Calculated properties

melonite (NiTe2) | r2SCAN | electronic DOS in a window of about ±0.2 eV centered on the Fermi energy 0.517 states/eV per atom | mean Fermi speed 5.711 10⁵ m/s
SbVN2Cl2 (space group R3m, rhombohedral), nanosheet, 1 layer | PBE+D3(BJ) | electronic DOS in a window of about ±0.2 eV centered on the Fermi energy 0.409 states/eV per atom | spin polarization near the Fermi level 21.97 % | max. atomic spin moment ms 0.408 μB
HfZrSe2Te2 (space group Pm, monoclinic), nanosheet, 2 layers | PBEsol (remark: doubtful: the k-mesh, or the interpolation on it, may be too coarse) | electronic DOS in a window of about ±0.2 eV centered on the Fermi energy 0.203 states/eV per atom
B1 InN, (001) facet, 16.3 Å film | LDA (remark: doubtful) | electronic DOS in a window of about ±0.2 eV centered on the Fermi energy 0.070 states/eV per atom
Ti2CN (space group R-3m, rhombohedral), (11-20) facet, 6.0 Å film | LDA | electronic DOS in a window of about ±0.2 eV centered on the Fermi energy 0.563 states/eV per atom
Cu2NiSn (space group Cmcm, orthorhombic), (001) facet, 6.5 Å film | RPBE (remark: doubtful) | electronic DOS in a window of about ±0.2 eV centered on the Fermi energy 0.603 states/eV per atom
TiTaGe2 (space group Amm2, orthorhombic), (010) facet, 4.5 Å film | LDA | electronic DOS in a window of about ±0.2 eV centered on the Fermi energy 1.015 states/eV per atom
NiAs-type SnCu (space group P6_3/mmc, hexagonal), (10-10) facet, 10.7 Å film | PBEsol (remark: doubtful) | electronic DOS in a window of about ±0.2 eV centered on the Fermi energy 0.419 states/eV per atom
HfCo2Si (space group P4/mmm, tetragonal), (110) facet, 7.9 Å film | PBEsol | electronic DOS in a window of about ±0.2 eV centered on the Fermi energy 0.646 states/eV per atom
Au3Bi (space group Pmmn), (100) surface, 7.0 Å film | RPBE | electronic DOS in a window of about ±0.2 eV centered on the Fermi energy 0.439 states/eV per atom
Pd3P (space group Pnma), (010) surface, 7.4 Å film | PBEsol | electronic DOS in a window of about ±0.2 eV centered on the Fermi energy 0.392 states/eV per atom
HfWC, (11-20)-oriented film, about 8 Å thick, with Ta for the outermost Hf | r2SCAN | electronic DOS in a window of about ±0.2 eV centered on the Fermi energy 0.507 states/eV per atom
PtCuAl4 (space group I422), (100) surface, 6.1 Å film | PBE (remark: doubtful) | electronic DOS in a window of about ±0.2 eV centered on the Fermi energy 0.520 states/eV per atom
Co2PtNiAl4 (space group P4/mmm), (110) surface, 4.0 Å film | PBEsol | electronic DOS in a window of about ±0.2 eV centered on the Fermi energy 0.980 states/eV per atom
CoNiB2 (space group Amm2, orthorhombic), (010) facet, 4.3 Å film | PBE | electronic DOS in a window of about ±0.2 eV centered on the Fermi energy 0.616 states/eV per atom
IrNiGe2 (space group P2_1/m, monoclinic) | PW91 | electronic DOS in a window of about ±0.2 eV centered on the Fermi energy 0.314 states/eV per atom